Computed values

trigonal VCuRb₂Cl₆ (P3̄m1, #164) by r2SCAN => maximum atom-resolved spin moment 1.957 μ_B
Li2Bi2ZrO4Se2 (I4/mmm) by r²SCAN+D3(BJ) => conduction-band effective mass 0.30 m0
wolframite-type nickel(II) molybdate (P2/c, #13), pressure: 10 GPa by mTASK => net magnetic moment μ 0.33 Bohr magnetons per atom
tetragonal dibarium ferrite (Ba₂Fe₂O₅) (P4/mmm, #123) by AM05+SOC (remark: not the ground state) => net magnetic moment μ 0.90 Bohr magnetons per atom